Computed values

We ran r2SCAN on monoclinic Lu(CH<sub>3</sub>ON)<sub>2</sub>(HCO<sub>2</sub>)<sub>3</sub> in C2 and found that its root-mean-square displacement of N along one axis at 0 K is 0.081 Å, its root-mean-square displacement of H along one axis at 0 K is 0.157 Å, its root-mean-square displacement of Lu along one axis at 0 K is 0.034 Å, its root-mean-square displacement of C along one axis at 0 K is 0.069 Å and its root-mean-square displacement of O along one axis at 0 K is 0.071 Å.
We ran r2SCAN+rVV10 on triclinic Ga<sub>2</sub>BaSiSe<sub>6</sub> in P1 and found that its root-mean-square displacement of Ba along one axis at 0 K is 0.049 Å, its root-mean-square displacement of Ga along one axis at 0 K is 0.044 Å, its root-mean-square displacement of Si along one axis at 0 K is 0.049 Å and its root-mean-square displacement of Se along one axis at 0 K is 0.045 Å.
When BaSiAs2 in I-42d is calculated with r2SCAN+rVV10, the root-mean-square displacement of Ba along one axis at 0 K is 0.042 Å, the root-mean-square displacement of Si along one axis at 0 K is 0.050 Å and the root-mean-square displacement of As along one axis at 0 K is 0.045 Å.
When tetragonal UCs<sub>4</sub>Se<sub>5</sub> in I4 is calculated with r2SCAN+rVV10, the root-mean-square displacement of Cs along one axis at 0 K is 0.051 Å, the root-mean-square displacement of U along one axis at 0 K is 0.036 Å and the root-mean-square displacement of Se along one axis at 0 K is 0.052 Å.